compound  space group  case  method  result
Al3Cu2Sr4 (110) surface  #12  slab thickness = 15.5 Å  HSEsol  work function 2.61 eV
Pb4CdS5  I4/m  (001) surface, 8.8 Å film  PBEsol  EA 3.51 eV
CsHNaP (11-20) surface  #156  slab thickness = 10.2 Å  MACE-MPA-0 (machine-learned potential)  surface energy γ 0.28 J/m²
Ca3CoMnO6  #167  -  mBEEF  magnetization M 0.55 μB/atom